First-principles data

Compound	Space group	System	Theory	Remark	Result
PdNiCuSb	Pmmm	-	HSE06	-	mean density of states in a window of roughly ±0.2 eV centred on E_F 0.401 states/eV per atom; mean Fermi speed 7.416 10⁵ m/s; G_Hill 42.02 GPa; modulus of elasticity (Hill average) 115.0 GPa; ν_H 0.369; polycrystalline longitudinal sound velocity 4.478 km/s
monoclinic Pd2PtFe2Mn	P2/m	at the lattice parameters of MnFe2PtNi2	PBEsol	-	mean density of states in a window of roughly ±0.2 eV centred on E_F 0.905 states/eV per atom; spin polarisation in the vicinity of the Fermi level 14.43 %; highest spin magnetic moment among all atomic sites 2.681 μB
orthorhombic YCa3	Cmmm	at a pressure of 2 GPa	optB88-vdW	-	mean density of states in a window of roughly ±0.2 eV centred on E_F 1.782 states/eV per atom; mean Fermi speed 1.510 10⁵ m/s
orthorhombic SnPtLaSi	Cmcm	-	PBEsol	-	mean density of states in a window of roughly ±0.2 eV centred on E_F 0.353 states/eV per atom
monoclinic AuPtSe2	P2/m	-	r2SCAN	-	mean density of states in a window of roughly ±0.2 eV centred on E_F 0.242 states/eV per atom
monoclinic Ni2Co	C2/m	uniaxial strain ∥ [010]: -1%	PBEsol	-	mean density of states in a window of roughly ±0.2 eV centred on E_F 1.063 states/eV per atom; spin polarisation in the vicinity of the Fermi level -71.01 %; highest spin magnetic moment among all atomic sites 1.657 μB; total energy per atom referenced to zero strain 0.646 meV atom⁻¹; tension-positive uniaxial stress -1.946 GPa
tetragonal Mo2B	I4/mcm	-	LDA	-	mean density of states in a window of roughly ±0.2 eV centred on E_F 0.712 states/eV per atom
monoclinic NiCoZr2Si2	C2/m	uniaxial strain ∥ [100]: +1.5%	OFR2	-	mean density of states in a window of roughly ±0.2 eV centred on E_F 0.609 states/eV per atom
D022 Pd3Ta	I4/mmm	uniaxial strain ∥ [100]: +2.4%	r2SCAN	-	mean density of states in a window of roughly ±0.2 eV centred on E_F 0.351 states/eV per atom; mean Fermi speed 5.449 10⁵ m/s; total energy per atom referenced to zero strain 4.188 meV atom⁻¹; tension-positive uniaxial stress 3.653 GPa
cubic CdHg2La	Fm-3m	at the lattice parameters of LaHg2Tl	r2SCAN	doubtful	mean density of states in a window of roughly ±0.2 eV centred on E_F 0.406 states/eV per atom; mean Fermi speed 9.172 10⁵ m/s
orthorhombic ZnNiPt3	Cmcm	↑↓↑↓ spin stacking of (001) planes	PBEsol	-	mean density of states in a window of roughly ±0.2 eV centred on E_F 1.011 states/eV per atom; highest spin magnetic moment among all atomic sites 0.433 μB; total energy relative to the FM-initialised calculation 11.07 meV per Ni atom
NbRu2RhAl2	P4mm	-	PBEsol	-	mean density of states in a window of roughly ±0.2 eV centred on E_F 0.498 states/eV per atom